Simulation summary

crystal & system & functional & remark & EA [eV] \\
\hline
WSSe & sheet, two layers, parallel, S over a hollow & vdW-DF-cx & doubtful & 3.4 \\